Simulation summary

Calculations on Ba6RhAg2 [P21/c] with r²SCAN yield an average atomic basin volume of barium from Bader analysis of 42.9 Å3, an average atomic basin volume of rhodium from Bader analysis of 39.8 Å3 and an average atomic basin volume of silver from Bader analysis of 52.9 Å3.

With r²SCAN, we obtain for NiAuSb4 [P2_1/c] a Ni 3d PDOS at EF (states/eV/Ni atom) of 0.56, an Au 5d PDOS at EF (states/eV/Au atom) of 0.16, a Sb 5s PDOS at EF (states/eV/Sb atom) of 0.077 and a Sb 5p PDOS at EF (states/eV/Sb atom) of 0.43.

With r²SCAN, we obtain for Pd5AlSi [P4/mmm] an elastic constant C11 of 244 GPa, an elastic constant C12 of 156 GPa, an elastic constant C13 of 145 GPa, an elastic constant C33 of 253 GPa, an elastic constant C44 of 76.1 GPa and an elastic constant C66 of 99.7 GPa.

Calculations on Ba5H4S2 [R-3m] with HSE yield a computed VBM–CBM gap of 0.0 eV.

Calculations on GdY2SbO7 [Cmcm] with r²SCAN yield a shortest Sb–O distance of 1.97 Å, a shortest Y–O distance of 2.19 Å and a shortest Gd–O distance of 2.33 Å.

Calculations on Mg3V2O8 [R-3m] with r²SCAN yield an energy separation ΔE to the next valence band of 0.17 eV.

Calculations on LaScAg2 [P4/mmm] with r²SCAN yield a real dielectric function ε1(633 nm) of -3.8 and an absorptive part ε2 of the complex permittivity for 633 nm light of 12.

Calculations on C16H14F3NO3 [P-1] with r2SCAN with spin–orbit coupling yield a hole-band spin splitting of 0.00 meV, a valence-band spin-splitting coefficient α of 0.00 eV Å, a CB spin splitting of 0.00 meV and a SOC-induced spin-splitting parameter α (conduction band) of 0.00 eV Å.

With r²SCAN, we obtain for Cu3Ag [Cmmm] a resistivity–mean free path product along the worst axis of 8.16 ×10⁻¹⁶ Ω m².

Calculations on Na2PbMgO4 [P2/m] with r2SCAN shifted to the HSE06 gap yield a lowest photon energy with direct absorption coefficient α_dir ≥ 1 μm⁻¹ of 3.00 eV, a computed excess of the optical onset over the energy gap of 0.27 eV, a lowest photon energy with direct absorption coefficient α_dir ≥ 10 μm⁻¹ of 3.71 eV, an optical absorption coefficient for vertical transitions at a wavelength of 589 nm of 0.00 per μm and a photovoltaic efficiency limit of a 0.5 μm film from direct optical transitions of 4.3 %.

Calculations on silicon monoselenide (SiSe) [Cmc2_1] with HSE yield a computed min. direct gap of 1.13 eV and a bandgap calculated with spin–orbit coupling (SOC) of 1.01 eV.

Calculations on Zr2AsPS2 [Imm2] with r²SCAN yield a shortest As–P distance of 2.33 Å and a shortest Zr–S distance of 2.61 Å.